r2SCAN+rVV10 predicts that amorphous Hf0.56La0.35Si0.09O1.825 (remark: a learned potential made the glass) has a ρ of 7.67 g/cm3.